compound  case  method  remark  thermodynamic charge-state transition energy (+3/+2) measured from the valence band top of amorphous InGaZnO4 [eV]
W in place of Ga with additional H near the interface of amorphous SiO2 atop amorphous InGaZnO4 in model 2  2.5 Å deep in a-InGaZnO4, measured from interface 1  HSE06  one site in one model; a metastable level; the glass itself may hold the carrier; the passivant doesn't stay bonded at the defect; includes a wider rearrangement of the stack; an unsure charge correction; its depth differs with its charge; this method missed its lab check  2.32